Computed values

With r²SCAN, we obtain for monoclinic Sn2SiTeSe2S in Cm (remark: doubtful: the cell and its end members may not have kept one structure) a mixing energy relative to Sn2SiSe3S and Sn2SiTe3S in the Cm structure of -10.25 meV/atom.